DFT results

We ran r2SCAN meta-GGA on AmTaO2N (Ama2) and found that its V/N is 12.9 A^3/atom.
When TlCuPu2O8 (Cmmm) is calculated with HSE06 hybrid DFT, the calculated minimum direct band gap is 0.93 eV.
We ran r2SCAN meta-GGA on Fe6NiIr (P4/mmm) and found that its volume magnetization μ_0M is 2.24 T and its spin polarisation P(E_F) is -31 %.
We ran r2SCAN meta-GGA on Sr3In4Al2 (C2/m) and found that its elastic modulus c11 is 73.7 GPa, its elastic modulus c12 is 26.6 GPa, its elastic modulus c13 is 13.9 GPa, its elastic modulus c22 is 91.5 GPa, its elastic modulus c23 is 24.9 GPa and its elastic modulus c33 is 72.1 GPa.
When Hf3Zn3C (Fd-3m) is calculated with r2SCAN meta-GGA, the intraband plasma frequency is 1.92 eV, the Fermi-surface rms average of v_F is 1.93 ×10⁵ m/s and the ρ_0λ product is 28.9 ×10⁻¹⁶ Ω m².
We ran r2SCAN meta-GGA on MnPt3 (Cmmm) and found that its elastic modulus c44 is 114 GPa, its elastic modulus c55 is 67.5 GPa and its elastic modulus c66 is 106 GPa.
We ran r2SCAN+rVV10 on CsRb3Ag2Sb2 (Pm) and found that its average Cs Bader charge is 0.68 e, its average Rb Bader charge is 0.73 e, its average Ag Bader charge is -0.34 e and its average Sb Bader charge is -1.09 e.
When CaPdGa5 (P4/mmm) is calculated with r2SCAN meta-GGA, the Pd 4d orbital occupancy per atom is 9.2, the occupied Pd 4d band center relative to the Fermi level is -4.25 eV, the Ga 4s orbital occupancy per atom is 1.2, the occupied Ga 4s band center relative to the Fermi level is -6.15 eV, the Ga 4p orbital occupancy per atom is 2.1 and the occupied Ga 4p band center relative to the Fermi level is -3.37 eV.